A W substitutional on Ti (W_Ti) in rutile (TiO2) (charge 0, spin 1, about Cs symmetry, nucleus: Ti with 6 O at 1.93 to 2.00 Å, 3.56 Å from the atom with the most spin) was studied in DD-PBE0 on HSE06 geometries (remark: not checked against measurements), where its C_Q(⁴⁷Ti) equals -8.56 MHz.